First-principles data

Q: What does r2SCAN give for a neutral Co vacancy in B2 CoAl (space group Pm-3m) (32-atom cell)?
A: The density of states within about 0.4 eV of the Fermi level is 0.363 states/eV per atom.

Q: What does optB88-vdW give for a two-dimensional structure of Hf3ZrN4Cl4 (space group Cm) (1L)?
A: The calculated smallest direct gap is 2.470 eV.